{"compound": "Rh2Co5", "space_group": "R-3m", "method": "DFT-PBEsol", "remark": "doubtful", "spin polarisation near the Fermi level [%]": -30.48}
{"compound": "L12 FePd3(311) surface", "space_group": "No. 221", "system": "5.8 Å thick layer", "method": "DFT-PBEsol", "remark": "doubtful", "spin polarisation near the Fermi level [%]": -45.28}
{"compound": "L12 MnPt3", "space_group": "No. 221", "system": "Bi_Mn, substituted fraction x = 1/8", "method": "rMS-RPBEl", "spin polarisation near the Fermi level [%]": 23.02, "net spin moment of the cell [μB]": 30.73, "largest spin moment on one atom [μB]": 3.982}
{"compound": "tetragonal GeMn2Ta", "space_group": "No. 123", "method": "DFT-r2SCAN", "remark": "doubtful: the average over energy may be far from the value at the Fermi level itself, and can even change the other way", "spin polarisation near the Fermi level [%]": -75.00}
{"compound": "hexagonal gadolinium trihydride", "space_group": "No. 165", "system": "neutral Li_i, cell size N_atoms = 24", "method": "PBEsol+U", "remark": "doubtful", "spin polarisation near the Fermi level [%]": 19.47}
{"compound": "monoclinic AlNi3Pd3Pt", "space_group": "No. 15", "method": "DFT-PBEsol", "spin polarisation near the Fermi level [%]": -33.48, "largest spin moment on one atom [μB]": 0.537, "energy of mixing from Pt4Pd3Al and Ni4Pd3Al in the I4/mmm structure [meV/atom]": -3.963}
{"compound": "tetragonal Pd3Ti4V(110) surface", "space_group": "No. 123", "system": "4.1 Å thick layer", "method": "DFT-r2SCAN", "spin polarisation near the Fermi level [%]": 27.57, "largest spin moment on one atom [μB]": 1.001}
{"compound": "TaVPd6", "space_group": "P4/mmm", "system": "Zr substituting for Ta, 1 in 4", "method": "WC", "remark": "doubtful: the average over energy may be far from the value at the Fermi level itself, and can even change the other way", "spin polarisation near the Fermi level [%]": 82.09}
{"compound": "tetragonal Au2Pt", "space_group": "No. 139", "system": "Fe_Pt, substituted fraction x = 1/9", "method": "r2SCAN+rVV10", "spin polarisation near the Fermi level [%]": -16.51, "largest spin moment on one atom [μB]": 3.573}
{"compound": "tetragonal Ag3CrS4", "space_group": "No. 121", "system": "neutral V_Cr, cell size N_atoms = 32", "method": "DFT-HSE06", "remark": "doubtful: the cells may be in different spin or electronic states, so their differences needn't come from the stated change", "spin polarisation near the Fermi level [%]": -54.58, "net spin moment of the cell [μB]": 1.992}
{"compound": "rhombohedral CoFeSb2Ti2", "space_group": "No. 160", "system": "neutral V_Sb (next to 1 Co and 3 Fe), cell size N_atoms = 24", "method": "r2SCAN+rVV10", "remark": "doubtful", "spin polarisation near the Fermi level [%]": -42.49, "net spin moment of the cell [μB]": 3.032, "largest spin moment on one atom [μB]": 2.349}
{"compound": "orthorhombic Fe5Ni3PdPt(010) surface", "space_group": "No. 38", "system": "3.6 Å thick layer", "method": "DFT-r2SCAN", "remark": "doubtful", "spin polarisation near the Fermi level [%]": -62.45}